{"compound": "Ge2Te", "space_group": "Cmcm, #63", "method": "r²SCAN+D4", "rigidity modulus [GPa]": 20, "E-modulus [GPa]": 50}
{"compound": "Sr2LaSbO6", "space_group": "P21/c", "method": "r2SCAN", "rigidity modulus [GPa]": 59, "E-modulus [GPa]": 153}
{"compound": "Mo2NiP", "space_group": "P21/m", "method": "r2SCAN", "rigidity modulus [GPa]": 84, "E-modulus [GPa]": 228}
{"compound": "RbScS2", "space_group": "R-3m", "method": "r2SCAN", "rigidity modulus [GPa]": 33, "E-modulus [GPa]": 81}
{"compound": "SrAl2Si2O8", "space_group": "P-3c1, #165", "method": "r2SCAN", "rigidity modulus [GPa]": 44, "E-modulus [GPa]": 114}
{"compound": "NiAs-type IrSb", "method": "r²SCAN+rVV10", "rigidity modulus [GPa]": 70, "E-modulus [GPa]": 186}
{"compound": "WSi", "space_group": "P213, #198", "method": "r2SCAN", "rigidity modulus [GPa]": 141, "E-modulus [GPa]": 356}
{"compound": "Ti4CN3", "space_group": "R-3m", "method": "r2SCAN", "rigidity modulus [GPa]": 206, "E-modulus [GPa]": 499}
{"compound": "TaRu4Ga3", "space_group": "I4/mmm, #139", "method": "r²SCAN+rVV10", "rigidity modulus [GPa]": 122, "E-modulus [GPa]": 315}
{"compound": "InZr6N4", "space_group": "Cmcm, #63", "method": "r2SCAN", "rigidity modulus [GPa]": 95, "E-modulus [GPa]": 243}
{"compound": "Y3CoAl3", "space_group": "C2/m, #12", "method": "r2SCAN", "rigidity modulus [GPa]": 38, "E-modulus [GPa]": 96}
{"compound": "GdCd2Sn", "space_group": "P4/mmm, #123", "method": "r2SCAN", "rigidity modulus [GPa]": 38, "E-modulus [GPa]": 95}